DFT results

| crystal | system | method | remark | ¹⁷O C_Q [MHz] |
|---|---|---|---|---|
| a-InGaZnO4 | O atom (bonded to 1 Ga and 3 Zn; 2.96 Å from the defect) at an O vacancy holding one H (charge +1; as H on metal; the missing O was bonded to 2 In, 1 Ga and 1 Zn; nearest metals Ga at 1.7 Å, In at 2.4 Å, Zn at 2.6 Å, In at 2.8 Å and Zn at 3.2 Å) | HSE06 on r²SCAN geometries | such values missed their lab check; a learned potential made the glass | -4.19 |